{"compound": "Ru5Ni3", "space_group": "Pmm2", "method": "PBEsol", "formation energy per atom [eV/atom]": 0.13}
{"compound": "orthorhombic SiSe2", "space_group": "Ibam, no. 72", "method": "PET-MAD-S 1.6+D3(BJ) (machine-learned potential)", "min. optical phonon freq. at Γ (imag. as negative) [1/cm]": 51.80}
{"compound": "ordered Hf0.5Ti0.5SSe", "system": "2D sheet, uniaxial strain of +1% parallel to the shortest primitive vector", "method": "r²SCAN", "in-plane lateral strain [%]": -0.210}
{"compound": "In3AlNAs3", "space_group": "P3m1, no. 156", "method": "PBEsol", "cell volume per atom [A^3/atom]": 23.3}
{"compound": "Cs2TlGaF6", "space_group": "Fm-3m, no. 225", "method": "HSE06", "calculated bandgap [eV]": 5.99}
{"compound": "rutile-type WO2", "method": "PBEsol", "bulk modulus K [GPa]": 314}
{"compound": "SnOS", "space_group": "P4/nmm, no. 129", "method": "PBE", "cell volume per atom [A^3/atom]": 16.9}
{"compound": "ordered NbAs0.5P0.5", "space_group": "Cm, no. 8", "system": "ε_[001] = +2%, uniaxial", "method": "PET-OMat-S (machine-learned potential)", "total energy per atom referenced to zero strain [meV per atom]": 4.112, "uniaxial stress (+ tensile, − compressive) [GPa]": 3.847}